GFN1-xTB (tight binding) run on monoclinic SnSi₅Ge₆ (C2, no. 5), +3% [010] uniaxial strain finished: calculated VBM–CBM gap = 0.35 eV
DFT-PBE run on ZrO2 (P42/nmc), +2.4% uniaxial strain along [001], other dimensions held finished: calculated VBM–CBM gap = 4.12 eV; vs experimental value: unstrained ZrO2 (tetragonal, P42/nmc): band gap 5.8 eV
r²SCANh run on Y3Si6N11 (P4bm) finished: calculated VBM–CBM gap = 4.24 eV
HSE06@PBE run on Zn3HgS2Se2 (Pmm2), on the lattice of Cd3HgS2Se2 finished: calculated VBM–CBM gap = 0.96 eV